We ran PET-OMAD-S (machine-learned potential) on Ir3V2 [Immm] (at 12 GPa) and found that its cell volume per atom is 13.1 A^3/atom.
When BiBaLi2P [I4mm] is calculated with GGA-PBEsol, the cell volume per atom is 23.7 A^3/atom.
When LiNbO3-type TiZnO3 [R3c] is calculated with GGA-PBEsol, the lowest zone-center optical phonon frequency (negative if imaginary) is 122.5 cm⁻¹, the average high-frequency dielectric constant is 6.165, the directionally averaged long-wavelength refractive index is 2.483 and the linear birefringence (e-ray index minus o-ray index) is -0.148.
We ran GGA-PBEsol on Al3Ga5C2O8 [P1] and found that its conduction-band effective mass is 0.33 m₀.
When zincblende BeO is calculated with WC (remark: doubtful: it includes the strain energy of another functional's geometry), the total-energy difference E − E_P42/mnm is -12.22 meV atom⁻¹.
When Tl4NaBr3I2 [C2/m] is calculated with HSE, the lowest zone-center optical phonon frequency (negative if imaginary) is 19.47 cm⁻¹.
We ran PET-OMat-S (machine-learned potential) on SnAu2Sb [R-3m] (-1.5% biaxial strain parallel to (11-20)) and found that its ΔE vs. the undeformed cell is 2.843 meV atom⁻¹ and its average in-plane normal stress (+ tensile, − compressive) is -1.240 GPa.
We ran rVV10 on ordered HgBr1.5I0.5 [Pmm2] and found that its cell volume per atom is 35.2 A^3/atom.
We ran r²SCAN+D3(BJ)+SOC on Sr2N2F [C2/c] and found that its cell volume per atom is 17.5 A^3/atom.
When ordered ZrS1.25Te0.75 [P3m1] is calculated with BEEF-vdW, the cell volume per atom is 27.7 A^3/atom.
We ran r²SCAN+D4 on InSbTe3 [R3m] (under +1.5% shear between [1-100] and [0001]) (remark: doubtful: the gap is so narrow that the bands may be crossed or inverted) and found that its calculated Eg (direct) is 0.790 eV.
We ran Stillinger-Weber (force field) on CdHg2Zn2Te5 [Imm2] and found that its cell volume per atom is 31.5 A^3/atom.
We ran vdW-DF3-opt2 on ordered Rb0.5Cs0.5O3 [Cmmm] and found that its cell volume per atom is 19.2 A^3/atom.
We ran r²SCAN+D3(BJ) on 3R-TaSe2 [R3m] (under +1.5% shear between [1-100] and [11-20]) and found that its lowest zone-center optical phonon frequency (negative if imaginary) is 140.2 cm⁻¹.
We ran MS-PBEl on ZrSiC2 [P6_3mc] and found that its formation enthalpy is -0.03 eV atom⁻¹.
When Sn4NiPd [P4/mmm] (at 4 GPa) is calculated with r²SCAN (remark: without LO-TO splitting), the highest phonon wavenumber at q = 0 (without LO–TO splitting) is 189 cm⁻¹.
We ran HISS on Hf4AuSnN2 [P-6m2] and found that its DOS near EF (about ±0.2 eV) is 0.293 states/eV per atom.
When Ga2CdSe3Te [P1] is calculated with BEEF-vdW, the direction-averaged hole mass mh (harmonic mean) is 0.293 m₀.
We ran GGA-PBEsol on HfTiNS [R3m] and found that its intrinsic resistivity at 300 K is 28.4 micro-ohm cm.
When La2Ag6AlGa3 [P-6m2] (on the lattice of Sr2Ag6AlGa3) is calculated with HSE, the calculated Eg is 0.00 eV.
When ZnSiN2 [I-42d] is calculated with GGA-PBEsol, the c13 is 169.1 GPa, the c33 is 304.1 GPa, the c44 is 171.4 GPa, the Voigt-Reuss-Hill Poisson ratio ν_VRH is 0.262, the polycrystalline longitudinal sound velocity is 8.688 km/s and the vt (polycrystal) is 4.934 km/s.
When LaCoH6 [R-3m] (-1.5% biaxial strain in the (0001) plane) is calculated with HSE06+BSE (remark: doubtful), the binding energy of the lowest Q = 0 exciton is 0.632 eV.
We ran LDA on CsAgSnCl6 [P312] and found that its cell volume per atom is 31.6 A^3/atom.
We ran PET-OMat-S (machine-learned potential) on IrCu [I41/amd] and found that its arithmetic mean of the Voigt and Reuss shear moduli is 84.50 GPa, its Hill-averaged Young's modulus is 226.2 GPa, its c11 is 297.8 GPa, its c12 is 181.3 GPa, its c13 is 202.1 GPa and its c33 is 344.4 GPa.
When Ca2BaO3 [Immm] is calculated with WC, the calculated Eg (direct) is 2.763 eV.
We ran GGA-PBEsol on ordered Cd0.8Zn0.2Te [I-4m2] and found that its direction-averaged hole mass mh (harmonic mean) is 0.148 m₀, its arithmetic mean of the Voigt and Reuss shear moduli is 15.50 GPa, its Hill-averaged Young's modulus is 41.50 GPa, its c11 is 67.54 GPa and its c12 is 24.38 GPa.
We ran r²SCAN on rhombohedral Al4C3 (+2.4% [11-20] uniaxial strain) and found that its ΔE vs. the undeformed cell is 5.887 meV atom⁻¹ and its applied uniaxial stress (σ > 0 for tension) is 6.837 GPa.
When chalcopyrite InCuSe2 (+1.6% biaxial strain parallel to (110)) is calculated with PET-OMat-S (machine-learned potential), the ΔE vs. the undeformed cell is 3.917 meV atom⁻¹ and the average in-plane normal stress (+ tensile, − compressive) is 1.508 GPa.
When AlTaTiC [P6_3mc] is calculated with PBEsol+DMFT, the largest screened d-shell local moment in the paramagnetic phase is 0.088 μ_B, the largest instantaneous d-shell magnetic moment is 1.553 μ_B and the quasiparticle mass enhancement 1/Z is 1.062.
When Pd2YLa [Amm2] is calculated with GGA-PBEsol, the DOS near EF (about ±0.2 eV) is 0.657 states/eV per atom, the average vF is 4.426 10⁵ m/s, the arithmetic mean of the Voigt and Reuss shear moduli is 25.76 GPa, the Hill-averaged Young's modulus is 70.04 GPa, the direction-averaged Drude plasma frequency is 4.227 eV and the directionally averaged resistivity–mean free path product is 14.08 10⁻¹⁶ Ω m².
When Cu [Fm-3m] (+2% [001] uniaxial strain) is calculated with HISS, the calculated Eg is 0.00 eV. In experiments on unstrained Cu (Fm-3m), the band gap is 0 eV (a metal, no gap).
When AgYCaSrSe4 [P2/m] (-0.8% biaxial strain parallel to (001)) is calculated with r²SCAN, the a-axis length is 7.150 Å, the lattice parameter b is 4.176 Å, the cell parameter along the c axis is 7.404 Å, the ρ is 5.093 g cm⁻³, the mean nearest-neighbour distance is 2.908 Å and the minimum first-shell distance around Se is 2.853 Å.